DFT results

Crystal; Symmetry; Functional; Result
RhTa7Nb7ReO40; Cm, #8; r²SCANh; "calculated band gap including spin-orbit coupling 2.57 eV; crystal density 4.77 g/cm³; energy above the convex hull of competing phases 86 meV atom⁻¹"
Ba6HfSn5O18; P-3m1, #164; DFT-HSE06; "calculated band gap including spin-orbit coupling 3.20 eV; crystal density 7.40 g/cm³; energy above the convex hull of competing phases 0 meV atom⁻¹"
Y15CuTi15MoO56; C2, #5; DFT-HSE06; calculated band gap including spin-orbit coupling 1.72 eV
Ta2VO3(AsO4)3; P2/c, #13; DFT-HSE06; calculated band gap including spin-orbit coupling 3.56 eV
Mg8Be8Sn16BiP31; P1, #1; r²SCANh; "calculated band gap including spin-orbit coupling 1.62 eV; crystal density 3.85 g/cm³; energy above the convex hull of competing phases 48 meV atom⁻¹"
Y23AgAl8O48; Pm, #6; DFT-HSE06; calculated band gap including spin-orbit coupling 2.63 eV
PbMg39O40; Fmmm, #69; DFT-HSE06; calculated band gap including spin-orbit coupling 3.88 eV
ZrC53; F-43m, #216; DFT-r2SCAN; calculated band gap including spin-orbit coupling 2.46 eV
Na8Sn4O11; P1, #1; DFT-HSE06; calculated band gap including spin-orbit coupling 2.18 eV
TlIn7Ga16N24; Pm, #6; DFT-HSE06; "calculated band gap including spin-orbit coupling 2.05 eV; crystal density 6.74 g/cm³; energy above the convex hull of competing phases 78 meV atom⁻¹"
TlLa15BiIn15O48; P1, #1; DFT-HSE06; "calculated band gap including spin-orbit coupling 2.03 eV; crystal density 7.34 g/cm³; energy above the convex hull of competing phases 22 meV atom⁻¹"
W3PoTe12O48; P-1, #2; r²SCANh; "calculated band gap including spin-orbit coupling 2.73 eV; energy above the convex hull of competing phases 35 meV atom⁻¹"
Gd8Ta7WO32; C2, #5; DFT-HSE06; calculated band gap including spin-orbit coupling 2.06 eV
Ba4AgTa3O12; Im-3m, #229; DFT-HSE06; calculated band gap including spin-orbit coupling 2.21 eV
Al31Bi2Sb15As16; P1; HSEsol; "calculated band gap including spin-orbit coupling 0.79 eV; crystal density 4.32 g/cm³; energy above the convex hull of competing phases 63 meV atom⁻¹"
Pd2Sc23Ga7O48; P1, #1; DFT-HSE06; "calculated band gap including spin-orbit coupling 2.24 eV; energy above the convex hull of competing phases 35 meV atom⁻¹"
La12BiNb3O28; Pm; DFT-HSE06; "calculated band gap including spin-orbit coupling 3.81 eV; crystal density 6.45 g/cm³; energy above the convex hull of competing phases 5 meV atom⁻¹"
Sn7OsSi16O48; P2, #3; DFT-HSE06; calculated band gap including spin-orbit coupling 2.13 eV
Li6Ba8Mg2NF23; Imm2; DFT-HSE06; calculated band gap including spin-orbit coupling 3.41 eV
Ga16RhSn6SbO40; P1, #1; r²SCANh; "calculated band gap including spin-orbit coupling 1.99 eV; crystal density 5.91 g/cm³; energy above the convex hull of competing phases 92 meV atom⁻¹"
In6Ga17IrO36; P1, #1; DFT-HSE06; "calculated band gap including spin-orbit coupling 1.51 eV; crystal density 6.38 g/cm³; energy above the convex hull of competing phases 18 meV atom⁻¹"
Li2Ag8Be5Ge4SiS20; C2, #5; DFT-HSE06; "calculated band gap including spin-orbit coupling 2.96 eV; crystal density 4.02 g/cm³; energy above the convex hull of competing phases 0 meV atom⁻¹"
In7AlAs8; C2, #5; DFT-HSE06; calculated band gap including spin-orbit coupling 0.60 eV
Rb4La4Ta7ReO28; Cm, #8; r²SCANh; "calculated band gap including spin-orbit coupling 1.30 eV; crystal density 6.95 g/cm³; energy above the convex hull of competing phases 22 meV atom⁻¹"